Computed values

TaGa3 (space group I4/mmm), (100) surface, 5.8 Å film
functional: DFT-PBE
DOS within ~0.2 eV of E_F: 0.670 states/eV per atom

wurtzite CdS (space group P63mc), neutral S interstitial, 36-atom cell, Cd-rich
functional: MACE-MPA-0 (machine-learned potential)
remark: doubtful
formation enthalpy: 2.66 eV

Bi2Sb2Se3Te3, free-standing 2D crystal
functional: DFT-PBEsol
unit-cell parameter a: 4.164 Å
cell parameter along the b axis: 7.220 Å
height difference Δz between the highest and lowest atoms: 7.388 Å

MnFeNi2 (space group P4/mmm, tetragonal), Co_{Mn}, Co doping level: 12.5%
functional: DFT-PBE
unit-cell parameter a: 3.624 Å
unit-cell parameter c: 3.528 Å
mean dopant–neighbour distance over the 12 closest atoms: 2.503 Å
change in cell volume per atom: 1.504 %

HAlSe2 (space group Pnma, orthorhombic), V_{Se}^0 (3-fold site), 32-atom supercell
functional: DFT-PBEsol
average outward movement of the atoms coordinating the defect site: -1.721 Å
maximum host-atom displacement: 1.984 Å

3R-MoS2 (space group R3m, rhombohedral), free-standing 2D crystal, 4 monolayers
functional: r2SCAN+rVV10
calculated direct band gap: 1.633 eV

GeSiP2 (space group Cm, monoclinic), free-standing 2D crystal, 1L
functional: PBE+D3
remark: doubtful: it includes the strain energy of another functional's geometry
E_f: -0.01 eV/atom

Tc3Ni (space group Pm-3m, cubic)
functional: DFT-r2SCAN
volume per atom: 13.2 A^3/atom

Ta4NbVC4 (space group C2/m, monoclinic), Zr_{Ta} (site 1 of 2), Zr doping level: 25%
functional: DFT-PBE
DOS within ~0.4 eV of E_F: 0.314 states/eV per atom

hcp Cd (space group P63/mmc, hexagonal), (10-10)-oriented surface, 12.7 Å thick
functional: DFT-PBEsol
remark: doubtful
surface energy σ: 0.55 J/m^2
experimental value: Cd (phase not stated): mean surface energy 0.67 J/m² (573 K)

TiVSi4 (space group Amm2, orthorhombic)
functional: MACE-MPA-0 (machine-learned potential)
Hill-averaged shear modulus G_H: 89.15 GPa
polycrystalline Young's modulus (Hill): 216.4 GPa

TiTaMo6 (space group P4/mmm, tetragonal), Mg_{Ti}, 1/4 substitution
functional: MACE-MPA-0 (machine-learned potential)
substitution energy: 1.92 eV